crystal & system & functional & remark & result \\
\hline
a-InGaZnO$_4$ at a low density of 5.24 g/cm³ & Ga atom (neighbours O at 1.82, 1.84 and 1.87 Å; H at 1.61 Å; nearest metal Ga at 3.04 Å; 1.61 Å from the defect) at an O vacancy holding two H (charge 0; as two H on metals; the missing O was bonded to 2 In and 1 Ga; nearest metals Ga at 1.8 Å, In at 2.3 Å, In at 2.4 Å, Ga at 3.2 Å and Ga at 3.4 Å) & HSE06 ΔSCF on r²SCAN geometries & not checked against measurements; a learned potential made the glass & core-electron binding energy shift ΔCEBE of Ga 2p from the Ga mean in the defect-free film 0.21 eV \\
fcc Cu symmetric tilt Σ5 (210)/[001] GB with B solute & one Cu atom replaced by solute per 0.86 nm² of GB, 1.1 Å from the boundary plane & DFT-r2SCAN & this method missed its lab check & segregation energy from interstitial solution in bulk copper (negative when the solute is bound) -1.33 eV \\